Simulation summary

Q: What does PBEsol give for Ta3Nb3CN2 (space group P3m1) (-0.75% biaxial strain in the (0001) plane)?
A: The strain normal to the (0001) plane is 0.630 %.